Calculated properties

film of cubic NaCl(100) on rhombohedral Sr2NI(10-11) by r²SCAN+rVV10 with HSE06 band edges → barrier height for holes going from NaCl to Sr2NI -3.94 eV, barrier height for electrons going from Sr2NI to NaCl -0.0587 eV
film of rhombohedral AlF3(0001) on hexagonal WS2(0001) by r²SCAN+rVV10 with HSE06 band edges → barrier height for holes going from AlF3 to WS2 -7.97 eV, barrier height for electrons going from WS2 to AlF3 1.27 eV
film of cubic ZnS(110) on tetragonal CuGaS2(101), lattice match 2 by r²SCAN+rVV10 with HSE06 band edges → barrier height for holes going from ZnS to CuGaS2 -0.779 eV, barrier height for electrons going from CuGaS2 to ZnS 0.442 eV
film of cubic GaP(110) on tetragonal BaWO4(001) by r²SCAN+rVV10 with HSE06 band edges → barrier height for holes going from GaP to BaWO4 3.88 eV, barrier height for electrons going from BaWO4 to GaP -0.121 eV
film of cubic CaSe(100) on tetragonal Ba2ZnN2(001) by r²SCAN+rVV10 with HSE06 band edges → barrier height for holes going from CaSe to Ba2ZnN2 -0.174 eV, barrier height for electrons going from Ba2ZnN2 to CaSe 1.49 eV
film of cubic NaBr(100) on cubic CaTe(100) by r²SCAN+rVV10 with HSE06 band edges → barrier height for holes going from NaBr to CaTe -2.87 eV, barrier height for electrons going from CaTe to NaBr 0.441 eV
film of cubic CaSe(100) on tetragonal InGaAs2(100) [zincblende (110)], lattice match 2 by r²SCAN+rVV10 with HSE06 band edges → barrier height for holes going from CaSe to InGaAs2 -0.848 eV, barrier height for electrons going from InGaAs2 to CaSe 1.44 eV
P63/mmc GaS(0001) on P-3m1 SrMg2Bi2(0001) by r²SCAN+rVV10 with HSE06 band edges → barrier height for holes going from GaS to SrMg2Bi2 -2.56 eV, barrier height for electrons going from SrMg2Bi2 to GaS -0.852 eV
Fm-3m CaS(100) on I-42d AgInS2(101) by r²SCAN+rVV10 with HSE06 band edges → barrier height for holes going from CaS to AgInS2 -0.339 eV, barrier height for electrons going from AgInS2 to CaS 1.60 eV
film of cubic NaF(100) on tetragonal BaHI(001) by r²SCAN+rVV10 with HSE06 band edges → barrier height for holes going from NaF to BaHI -2.31 eV, barrier height for electrons going from BaHI to NaF 3.03 eV
F-43m InAs(110) on Fd-3m La2Zr2O7(110) by r²SCAN+rVV10 with HSE06 band edges → barrier height for holes going from InAs to La2Zr2O7 2.64 eV, barrier height for electrons going from La2Zr2O7 to InAs -2.61 eV
Fm-3m Na2O(111) on P-3m1 MgBr2(0001) by r²SCAN+rVV10 with HSE06 band edges → barrier height for holes going from Na2O to MgBr2 4.00 eV, barrier height for electrons going from MgBr2 to Na2O 2.14 eV